rhombohedral Zr2VRe (R-3m, #166) / DFT (PBEsol) / density of states within about 0.4 eV of the Fermi level 0.941 states/eV per atom / shear modulus (Hill average) 58.94 GPa / Young's modulus (Hill average) 157.0 GPa / elastic constant C11 229.2 GPa / elastic constant C12 114.8 GPa / elastic constant C13 119.2 GPa
Ta2TiMo9 (Immm) / vdW-DF-C09 / density of states within about 0.4 eV of the Fermi level 0.557 states/eV per atom
monoclinic PdAg5 (P2/m, #10) / MS2 / density of states within about 0.4 eV of the Fermi level 0.273 states/eV per atom
cubic Pt (Fm-3m, #225) / WC+SOC / density of states within about 0.4 eV of the Fermi level 1.440 states/eV per atom
orthorhombic Hf2TiCoV4Ge4 (Amm2, #38) / DFT (r2SCAN) / density of states within about 0.4 eV of the Fermi level 0.678 states/eV per atom / highest zone-centre vibration of the computed cell 328.9 cm⁻¹
tetragonal Cu4Ag4Ge (I4/mmm, #139) / DFT (LDA) / density of states within about 0.4 eV of the Fermi level 0.293 states/eV per atom
tetragonal Sn9Si (I-4, #82) / GAM / density of states within about 0.4 eV of the Fermi level 0.097 states/eV per atom
tetragonal NiPdAu2Sb8 (I4/mmm, #139) / DFT (PBEsol) / density of states within about 0.4 eV of the Fermi level 0.410 states/eV per atom
trigonal Sr3NbSn2O9 (P-3m1, #164), with the lattice vectors of Ba3NbSn2O9 / vdW-DF-cx / density of states within about 0.4 eV of the Fermi level 0.282 states/eV per atom
monoclinic CaMo2O5 (P2_1/m, #11), (100)-plane biaxial strain: -1.5% / r2SCAN+SOC / density of states within about 0.4 eV of the Fermi level 0.394 states/eV per atom
orthorhombic La2CuOsSi6 (Amm2, #38) / rMS-RPBEl / density of states within about 0.4 eV of the Fermi level 0.326 states/eV per atom
tetragonal MgSc2CSn (P4/mmm, #123) / DFT (LDA) / density of states within about 0.4 eV of the Fermi level 0.214 states/eV per atom